Simulation summary

wurtzite GaN with Y on 33.3% of the cation sites, stress-free, one quasi-random Ga32Y16N48 cell by r2SCAN+rVV10 => mass density ρ 5.652 g cm⁻³, effective frequency of polar phonons polarized perpendicular to c 483 1/cm, effective polar phonon frequency parallel to c 397 1/cm
Sr-doped m-HfO$_{2}$ (P21/c), 3.12 cat% Sr, with 1.56% compensating O vacancies, polar-phase (001) in-plane lattice, ε$_{∥}$ = +2%, this phase in its lowest-energy epitaxial orientation, single quasirandom Hf$_{31}$SrO$_{63}$ supercell by r2SCAN+rVV10 => mass density ρ 9.930 g cm⁻³, effective phonon frequency of the polar modes 339 1/cm
polar orthorhombic (Pca21) ZrO2 with Ge on 12.5% of the cation sites, with the dopants filling adjacent cation planes in turn, normal to the polar phase's a axis, stress-free, Zr28Ge4O64 cell by r2SCAN+rVV10 => mass density ρ 5.994 g cm⁻³, effective phonon frequency of the polar modes 302 1/cm
Sr/W co-doped tetragonal ZrO$_{2}$ (P42/nmc) with 3.12% Sr and 3.12% W on the cation sites, zero external stress, random alloy modelled by one Zr$_{30}$SrWO$_{64}$ SQS by r2SCAN+rVV10 => mass density ρ 6.155 g cm⁻³, effective phonon frequency of the polar modes 217 1/cm
NiSi$_{2}$ (space group Fm$\bar{3}$m), random vacancies on the Ni sublattice, 2.9 defects per 100 lattice sites, i.e. 9% of the Ni sublattice by PBEsol => ρ$_{calc}$ 4.73 g cm⁻³, ΔV/V$_{0}$ vs. the defect-free crystal with equal site count (uncertainty ≥ 0.5 percentage points) -1.6 %
monoclinic (P21/c) HfO2 with La on 6.25% of the cation sites, Y on 6.25% of the cation sites and compensating vacancies on 3.12% of the O sites, stress-free, one quasi-random Hf28La2Y2O62 cell by r2SCAN+rVV10 => mass density ρ 9.531 g cm⁻³, effective phonon frequency of the polar modes 321 1/cm
TiSi$_{2}$ (space group Fddd), N atoms randomly occupying interstitial sites, defect-to-lattice-site ratio 6.2:100 by PBEsol => ρ$_{calc}$ 4.12 g cm⁻³, ΔV/V$_{0}$ vs. the defect-free crystal with equal site count (uncertainty ≥ 0.5 percentage points) 3.9 %
amorphous Ir$_{45}$Ta$_{55}$, spin polarization not included by RPBE on rescaled r2SCAN cells (remark: not checked against measurements; a learned potential made the glass) => material density 17.83 g cm⁻³
solid Mg(C2H12B2N)2(thf) (C2H12B2N has SMILES [BH3-][N+]([BH3-])(C)C), molecular crystal, space group Cc, 2 formula units per primitive cell by rev-vdW-DF2 => D$_{calc}$ 0.976 g cm⁻³, lattice parameter (unique axis) 16.711 Å
wurtzite AlN with Sr on 4.17% of the cation sites and Hf on 4.17% of the cation sites, stress-free, one quasi-random Al44Sr2Hf2N48 cell by r2SCAN+rVV10 => mass density ρ 3.808 g cm⁻³, effective frequency of polar phonons polarized perpendicular to c 638 1/cm, effective polar phonon frequency parallel to c 540 1/cm
solid Ta(C5Me5)(CH2tBu)2(NtBu) (CH2tBu has SMILES CC(C)(C)[CH2-]), molecular crystal, space group P21/c, Z = 4 in the primitive cell by rev-vdW-DF2 => D$_{calc}$ 1.475 g cm⁻³, lattice parameter (unique axis) 16.088 Å
Ge-doped m-Hf$_{0.5}$Zr$_{0.5}$O$_{2}$ (P21/c), 6.25 cat% Ge, polar-phase (001) in-plane lattice, ε$_{∥}$ = +2%, this phase in its lowest-energy epitaxial orientation, single quasirandom Hf$_{15}$Zr$_{15}$Ge$_{2}$O$_{64}$ supercell by r2SCAN+rVV10 => mass density ρ 7.799 g cm⁻³, effective phonon frequency of the polar modes 339 1/cm